1. cubic ordered SrZr₀.₅Ti₀.₅O₃ [Fm3̄m, #225], -2% uniaxial deformation along [001]: r²SCAN density 5.269 g/cm³, mean distance to the nearest neighbour 2.130 Å, shortest distance from Ti to its first shell of neighbours 1.912 Å, longest distance from Ti to its first shell of neighbours 1.967 Å, mean transverse strain 0.438 %
2. tetragonal ordered Sc₀.₅Al₀.₅N [P4/mmm, #123], external pressure of 3 GPa: PBE (remark: doubtful) static permittivity 76.9
3. monoclinic ordered Ge₁.₅Sn₁.₅N₄ [Pm, #6]: PBE calculated band gap 0.54 eV
4. trigonal MoSi₃C₄ [P3m1, #156]: optB88-vdW density of states within about 0.2 eV of the Fermi level 0.257 states/eV per atom
5. rhombohedral lithium niobium bismuth oxide Li₂NbBiO₆ [R3̄, #148], +1.5% equibiaxial strain in (0001): PBE lattice constant a 5.345 Å, lattice constant c 14.27 Å, density 5.811 g/cm³, mean distance to the nearest neighbour 2.009 Å, shortest distance from O to its first shell of neighbours 1.994 Å, longest distance from O to its first shell of neighbours 2.143 Å
6. trigonal Co-Pd compound Co₉Pd₅ [P3m1, #156]: PBEsol energy of formation 0.09 eV per atom
7. tetragonal ordered SrHf₀.₅Zr₀.₅O₃ [P4/mcc, #124], +0.75% equibiaxial strain in (001): PBE strain normal to the (001) plane -0.374 %
8. orthorhombic ordered In₀.₅Ga₀.₅P₀.₅Sb₀.₅ [Pmm2, #25], -1% equibiaxial strain in (001): PBEsol (remark: without LO-TO splitting) top optical phonon 305 cm⁻¹
9. trigonal InGe₂SbTe₅ [P3m1, #156]: PET-OMat-S (machine-learned potential) (remark: doubtful: it includes the strain energy of another functional's geometry) energy of formation -0.15 eV per atom
10. TaVS5 [I4mm]: PET-OMAD-S (machine-learned potential) volume 30.8 Å³ per atom
11. tetragonal Mo-Al compound MoAl₂ [I4/mmm, #139]: r²SCAN (remark: doubtful: the cell is unstable against strain in DFT) elastic constant C11 112.9 GPa, elastic constant C12 223.8 GPa, elastic constant C13 114.6 GPa, elastic constant C33 229.7 GPa, elastic constant C44 85.33 GPa
12. tetragonal ordered Hf₀.₂Zr₀.₈N [I4/m, #87], (100) in-plane biaxial strain of +3.6%, no out-of-plane cell relaxation: PBE density of states within about 0.2 eV of the Fermi level 0.359 states/eV per atom, energy relative to the unstrained cell 52.62 meV/atom, mean in-plane stress, positive in tension 18.01 GPa
13. rhombohedral sodium neodymium sulfide NaNdS₂ [R3̄m, #166], -1% equibiaxial strain in (0001): PBE strain normal to the (0001) plane 0.797 %
14. tetragonal barium lead hafnium oxide BaPbHf₂O₆ [P4/mmm, #123], external pressure of 5 GPa: revPBE (remark: doubtful) hole mass (harmonic mean over directions) 1.585 m_e
15. chalcopyrite lithium indium telluride [I4̄2d, #122]: PBEsol elastic constant C33 41.12 GPa, elastic constant C44 15.30 GPa, Poisson's ratio (Hill average) 0.327, longitudinal speed of sound in a polycrystal 2.912 km/s, transverse speed of sound in a polycrystal 1.477 km/s, elastic Debye temperature 154.2 K
16. rock-salt cadmium telluride [Fm3̄m, #225], (001) in-plane biaxial strain of +1%, no out-of-plane cell relaxation: PBEsol (remark: doubtful) density of states at the Fermi level 0.503 states/eV per atom
17. TiSnS2Se2, sheet: LDA (remark: doubtful) work function 6.05 eV
18. t-hafnium oxide: HSE06@PBE calculated band gap 6.41 eV [experimental value: HfO2 (monoclinic, P21/c): band gap = 5.7 eV]
19. orthorhombic ordered AlP₀.₂₅As₀.₇₅ [Pmm2, #25], +1% equibiaxial strain in (001): PBEsol calculated band gap 1.23 eV
20. zinc-blende aluminum arsenide, applied [001]–[110] shear of +3%: PBE (remark: doubtful) mean electron mass 0.32 electron masses [experimental value: unstrained AlAs (F-43m): electron mass = 0.71 m_e (low temperature)]
21. HfNbO4 [Pmmn], +1.5% biaxial strain in the (001) plane: PBE mean in-plane stress, positive in tension 7.885 GPa
22. AgBF4 [Cmcm], on the lattice of NaBF4: PBEsol mean electron mass 0.60 electron masses
23. tetragonal barium zirconium platinum oxide Ba₂Zr₂Pt₃O₈ [I4/mmm, #139]: PBEsol energy of formation -1.51 eV per atom
24. 3R-tungsten disulfide, +2% equibiaxial strain in (101̄0): GFN1-xTB (tight binding) lowest optical phonon at the zone centre (negative if imaginary) 302.7 cm⁻¹